Calculated properties

Cu2O(100) with 5.6 bridging OH per nm² (a model of copper's native oxide), reaction Hf(NMe2)4 → Hf(NMe2)3* + NMe2* (Hf(NMe2)4 = tetrakis(dimethylamido)hafnium) at a full inhibitor layer of ethanol (bound by EtOH + OH* → C2H5O* + H2O; 5.6 per nm²), less one molecule per cell,, 1.43 nm² cell, gas at 10 Pa; transition-state theory on HSE06-D3(BJ)//r2SCAN+rVV10 (remark: not checked against measurements; an unconfirmed saddle; with estimated vibrations); log10 of the surface reaction rate constant relative to the adsorbed state, k in s⁻¹, T = 250 °C -13.3
the reaction cyclo[C(CH2CH3)CH2CH2CH2CH2]* → cyclo[C(CH2CH3)CH2CH2CH2CH]* + H* on Rh(211); harmonic transition-state theory on optB88-vdW//rev-vdW-DF2 (remark: the same calculation in rev-vdW-DF2 missed its lab check on barriers); log10 k$_f$(200 °C) in s⁻¹ 12.8; log10 k$_f$(300 °C) in s⁻¹ 12.9; log10 k$_f$(400 °C) in s⁻¹ 12.9; log10 of the backward rate constant in site⁻¹ s⁻¹ at 300 °C and unit coverages 6.3
adsorbate-free anatase TiO$_2$(101), ordered monolayer of the thiol C11H24OS (R-SH → RS* + H*, R = 11-hydroxyundecyl, H* on a surface anion); BEEF-vdW on rev-vdW-DF2 geometries (remark: not checked against measurements; a small difference, which magnifies errors; at one density or more, protons moved, so the layer isn't quite the equation's product); incremental reaction energy per added molecule (2.58 → 3.45 nm⁻², negative if exothermic) -1.0 eV; incremental reaction energy per added molecule (3.45 → 5.17 nm⁻², negative if exothermic) -0.4 eV
H atom transfer from adsorbed CH$_3$CH to the Si-terminated Mo$_3$Si(110) surface, leaving CH$_3$C*; harmonic transition-state theory on RPBE//rev-vdW-DF2; log10 k$_f$(200 °C) in s⁻¹ 9.0; log10 k$_f$(300 °C) in s⁻¹ 9.7; log10 k$_f$(400 °C) in s⁻¹ 10.2; log10 of the backward rate constant in site⁻¹ s⁻¹ at 300 °C and unit coverages 11.8
gaseous In(Me-amd), name: (N,N'-dimethylacetamidinato)indium; ωB97M-V//ωB97X-D3(BJ); N 2p contribution to the orbital from which the electron is removed in vertical ionisation 87 %; H 1s contribution to the orbital from which the electron is removed in vertical ionisation 10 %; rms radius of the hole orbital for vertical ionization 1.8 Å
m-HfO$_2$($\bar{1}$11) chlorinated to 9.2 Cl per nm², reaction Hf(NMe3)* + NMe3(g) → Hf(NMe3)2* at a top Hf atom (originally bonded to 4 O and 3 Cl), 1.31 nm² cell; rev-vdW-DF2//r2SCAN+rVV10 (remark: not checked against measurements; a state may be metastable; includes the strain of a crowded layer; may include a rearrangement of the surface); ligand uptake energy (negative = exothermic) -0.57 eV
Cl_O in amorphous In-Ga-Zn-O (In:Ga:Zn = 5:1:3), at an O site originally bonded to In at 2.07 Å, Zn at 2.15 Å, In at 2.23 Å, In at 2.34 Å, Fermi level at the conduction band minimum, against ½Cl2 and ½O2; HISS (remark: a learned potential made the glass; not checked against measurements; one site in one model; may include the glass's own relaxation); ΔE$_f$ (charge +1) 0.64 eV
the reaction SiH3N(CH3)2* → N(CH3)2* + SiH3* on Si-terminated C49-TiSi2(021) (axes a < c < b); harmonic transition-state theory on rev-vdW-DF2 (remark: this method missed its lab check on barriers; the surface itself rearranges; the barrier may be too low, as DFT didn't follow the whole path); log10 k$_f$(200 °C) in s⁻¹ 7.5; log10 k$_f$(300 °C) in s⁻¹ 8.5; log10 k$_f$(400 °C) in s⁻¹ 9.3; log10 of the backward rate constant in site⁻¹ s⁻¹ at 300 °C and unit coverages 2.6; common logarithm of the reaction probability per molecule striking the surface from the gas at 300 °C -0.1
Si$_3$Ge (P-4m2) doped with boron to 7.5×10²⁰ cm⁻³ (2.08% of the silicon sites), ordered alloy, periodic array of neutral dopants, site beside 4 Si, at the undoped r2SCAN lattice, site symmetry -42m, no spin-orbit coupling; TASK on r2SCAN geometries (remark: the same calculation in HSE06 missed its lab check; another form is close in energy, and other methods may prefer it); calculated hole-induced band gap change in the pristine host (jellium model, equal carrier density) 0.017 eV; m*$_{opt}$ (undoped host + jellium, same hole concentration) 0.316 mₑ; unscreened plasma frequency ħω_p (undoped host, same hole density, compensating jellium) 1.81 eV
F atom transfer from adsorbed AlH(CH$_3$)$_2$F to the Al-terminated Al$_3$Ta(110) surface, leaving AlH(CH$_3$)$_2$*; harmonic transition-state theory on r2SCAN+rVV10//rev-vdW-DF2 (remark: the same calculation in rev-vdW-DF2 missed its lab check on barriers); log10 k$_f$(200 °C) in s⁻¹ 6.0; log10 k$_f$(300 °C) in s⁻¹ 7.1; log10 k$_f$(400 °C) in s⁻¹ 8.0; log10 of the backward rate constant in site⁻¹ s⁻¹ at 300 °C and unit coverages 9.3
theta-Al2O3 in C2/m, F on O's site next to N on O's site, in its lowest form at each charge; HSE06 hybrid DFT (remark: not checked against measurements); (0/2-) charge transition level above the VBM 6.47 eV; dε(0/-2)/dP, referenced to the VBM 16 meV/GPa; pressure coefficient of E$_C$ − ε(0/-2) 29 meV/GPa
SiGe (F-43m) with C on 1.56% of the Si sites (3.7×10²⁰ cm⁻³), ordered alloy, periodic array of neutral dopants, at the undoped r2SCAN lattice, no spin-orbit coupling; TASK on r2SCAN geometries (remark: not checked against measurements); height of the L valley above the bottom of the conduction band in the pure host 0.541 eV; change with doping in the height of the L valley above the conduction band edge 0.053 eV
low-density amorphous InGaZnO$_4$ (5.24 g/cm³), Zn atom (neighbours O at 1.87, 1.88 and 1.92 Å; nearest metal In at 3.02 Å; 2.2 Å from the defect) at an O vacancy (charge +2; the missing O was bonded to 1 In, 1 Ga and 1 Zn; nearest metals In at 2.2 Å, Zn at 2.2 Å, Ga at 2.8 Å, Zn at 3.1 Å and In at 3.5 Å); r2SCAN meta-GGA (remark: such values missed their lab check; a learned potential made the glass; includes a lasting rearrangement of the glass); zinc-67 quadrupolar coupling C_Q 47.3 MHz; asymmetry η$_Q$ of the quadrupole coupling tensor 0.47
the reaction NbF* → Nb* + F* on Si-terminated NbSi2(10-12); harmonic transition-state theory on optB88-vdW//rev-vdW-DF2 (remark: the same calculation in rev-vdW-DF2 missed its lab check on barriers; the saddle has no imaginary mode on a rigid slab; an earlier saddle may be higher); log10 k$_f$(200 °C) in s⁻¹ 3.2; log10 k$_f$(300 °C) in s⁻¹ 4.8; log10 k$_f$(400 °C) in s⁻¹ 6.0
4H-SiC in P6$_3$mc, pair made of B at the Si position and a C monovacancy, 4H polytype, charge -1, on the C site with 4 Si at 1.88 to 1.90 Å and the Si site with 4 C at 1.88 to 1.89 Å; r2SCAN meta-GGA (remark: the vacancy's electrons may be shared out unevenly); mean Bader charge on 3 C atoms at 2.1 Å from the defect centre -2.62 e; Bader charge of one Si atom 2.3 Å from the defect center 1.89 e; Si QTAIM charge (single atom, 2.5 Å from the defect centre, lower-valued of 2 site types there) 1.74 e; net Bader charge of one silicon atom located 2.5 Å from the center of the defect, for the higher-valued of 2 kinds of site there 1.87 e; Bader charge of one C atom 3.0 Å from the defect center -2.74 e; mean Bader charge on 3 Si atoms at 3.1 Å from the defect centre 2.71 e
gas-phase dissociative ionization e⁻ + Sb(NMe2) → Sb + NMe2⁺ + 2 e⁻; r2SCAN-D4//ωB97X-D3(BJ) (remark: not checked against measurements; a ground state's spin is unsure; the ion is taken intact, though it has a lower isomer); thermochemical threshold at 0 K 10.39 eV
the reaction cyclo[C(CH2CH3)CH2CH2CHCH]* → EtCpH* + H* on Al/Ir-terminated IrAl(110), EtCpH: 1-ethylcyclopentadiene; optB88-vdW//rev-vdW-DF2 (remark: the same calculation in rev-vdW-DF2 missed its lab check; the barrier may be too low, as DFT didn't follow the whole path); activation energy from the adsorbed reactant 0.74 eV
monoclinic (P21/c) Hf0.5Zr0.5O2 with Sr on 3.12% of the cation sites and compensating vacancies on 1.56% of the O sites, stress-free, one quasi-random Zr16Hf15SrO63 cell; HSE06 hybrid DFT; mean strain-clamped static permittivity, electronic plus ionic 18.3; minimum principal value of the static relative permittivity tensor at fixed strain 15.6; intermediate principal static κ at fixed strain 19.1; largest principal static dielectric constant at fixed strain 20.3
Si-I, Co on a lattice site, neutral, 1 unpaired electron; HSE06 (partly with r2SCAN force constants) + T-matrix and Boltzmann transport (remark: the same calculation in r2SCAN missed its lab check; leaves out scattering by the defect's spin or reorientation; rough, as its electronic state depends on the k-points); number density of defects degrading the 300 K lattice thermal conductivity by 10% 8.9e+17 cm^-3; number density of defects degrading the 300 K lattice thermal conductivity by 50% 2.3e+19 cm^-3
oxygen vacancy near the a-Al$_2$O$_3$/a-InGaZnO$_4$ interface, 2.0 Å into the amorphous Al2O3 from interface 2; HISS (remark: one site in one model; shallow levels aren't counted; a lower structure may be missing); stable defect charge from VBM to CBM of amorphous InGaZnO$_4$ 2 e
β-Si$_3$N$_4$ in P6$_3$/m, pair made of C at the Si position and H at an interstitial site, charge 0, spin 1/2, about Cs symmetry, nucleus: N with 1 C at 1.44 Å and 2 Si at 1.77 Å, 1.44 Å from the atom with the most spin; DD-PBE0 on HSE06 geometries (remark: this charge is never the stable one; the sign means little, as η is near 1); quadrupolar coupling constant C$_Q$ for nitrogen-14 2.99 MHz
Ir in Fm$\bar{3}$m, interstitial-substitutional H-O pair, with O replacing Ir and displaced from the ideal lattice site,, 108-site supercell; RPBE on rescaled r2SCAN geometries (remark: not checked against measurements; may include binding to the vacancy beside O); E$_b$ of the most stable configuration found (E$_b$ > 0 for attraction) 0.873 eV
V_O near the interface of m-HfO$_2$ (001) over amorphous SiO$_2$, 1.5 Å into the monoclinic HfO2 from interface 1, total charge +1, reaction: H in the O vacancy → the vacancy + H on a nearby anion; r2SCAN meta-GGA (remark: one path at one site in one model; only H's modes are counted; not checked against measurements); change in forward barrier height due to zero-point energy, for hydrogen -0.034 eV; ZPE correction to E$_a$,fwd with D in place of H -0.024 eV; change in reverse barrier height due to zero-point energy, H case -0.175 eV; zero-point energy correction to the reverse barrier for deuterium -0.124 eV; zero-point energy correction to the reaction energy, with hydrogen 0.141 eV; zero-point energy contribution to ΔE of reaction, with deuterium 0.100 eV
Au2 adsorbed on single-layer 1T-HfS$_2$, lowest form found, unreacted with the surface; rev-vdW-DF2 (remark: the same calculation in r2SCAN+rVV10 missed its lab check; rests on an intact structure that is metastable against reacting with the surface); energy gain per atom on clustering of isolated adatoms (positive if clustering is favorable) 0.68 eV; E_(N−1) + E$_1$ − E$_N$ (adsorbed clusters and isolated adatom) 1.35 eV
a-In–Ga–Zn–O with cation ratio In:Ga:Zn = 2:1:1, O atom (neighbours Zn at 1.90 Å (which has 3 O), In at 2.10 Å (4 O), Ga at 2.16 Å (4 O), In at 2.37 Å (6 O); 2.61 Å from the defect) at an O vacancy (charge +1; the missing O was bonded to 1 In, 1 Ga and 1 Zn; nearest metals Ga at 1.8 Å, In at 2.3 Å, Zn at 2.6 Å, Ga at 3.4 Å and Zn at 3.5 Å); LAK on r2SCAN geometries (remark: a learned potential made the glass; it may ionize in a larger cell; this form is never the stable one in HSE06); local s spin magnetization inside the PAW sphere 0.013 electrons; p contribution to the atom's net spin in its projector augmented-wave (PAW) sphere 0.084 electrons
an isolated pair of neutral Be and Bi atoms, lowest electronic state found, classical scattering by the repulsive part of the potential, Bi striking Be at rest, by laboratory energy; scalar-relativistic r2SCAN (remark: not checked against measurements); S$_n$ at 2419 eV 537 eV Å²; S$_n$ at 7257 eV 894 eV Å²; S$_n$ at 24189 eV 1370 eV Å²; S$_n$ at 72566 eV 1780 eV Å²
amorphous In-Ga-Zn oxide (In:Ga:Zn = 3:1:2), O atom (bonded to 1 In and 3 Zn at 1.95 to 2.25 Å), defect-free, quenched sample 1; r2SCAN with semicore states (remark: such values missed their lab check; a learned potential made the glass); ¹⁷O NMR quadrupolar coupling parameter C_Q 1.50 MHz
polar orthorhombic ZrO$_2$, Zn at an interstitial site, with the pure elements as reservoirs; rev-vdW-DF2 with HSE06 band edges (remark: a lower state may be missing; not checked against measurements); E$_{form}$ (E$_F$ at midgap) 2.80 eV; most stable charge state with the Fermi level at midgap 2 e
the gas-phase dissociative ionization e⁻ + SiMe3(NEt2) → SiMe3 + NEt2⁺ (rearranged) + 2 e⁻; CCSD(T)//ωB97X-D3(BJ) (remark: not checked against measurements); thermochemical threshold at 0 K 9.22 eV
Ti$_5$Si$_3$ in P6$_3$/mcm, Mo at the Ti position, the lowest of the inequivalent sites; RPBE on r2SCAN geometries (remark: not checked against measurements); heat of solution of molybdenum (references: bulk Mo and bulk Ti) 0.14 eV
a 3-layer stack of GaSe in AbbA BccB CaaC stacking, sites lettered from the bottom, anions in capitals; HSE06 on r2SCAN+rVV10 geometries (remark: not checked against measurements); change in average atomic-site electrostatic potential from layer 1 to layer 2 (numbered from the bottom up) -7.8 mV; change in average atomic-site electrostatic potential from layer 2 to layer 3 (numbered from the bottom up) -23.1 mV
bare Mo(110), reaction C6H17N2Si* + H2O → SiMe2(NMe2)2 + OH* at a full inhibitor layer of bis(dimethylamino)dimethylsilane (bound by SiMe2(NMe2)2 → SiC6H17N2* + ½ H2; 2.0 per nm²), 1.54 nm² cell, gas at 10 Pa; transition-state theory on rev-vdW-DF2//r2SCAN+rVV10 (remark: r2SCAN+rVV10 missed its lab check on layers' densities and losses; includes a rearrangement of the surface); Arrhenius activation energy of the reaction from the adsorbed state at 250 °C 0.50 eV; log10 of the surface reaction rate constant relative to the adsorbed state, k in s⁻¹, T = 250 °C 8.4